{"compound": "Zn3PI3", "space_group": "Pm", "method": "LDA", "volume [Å^3/atom]": 27.6}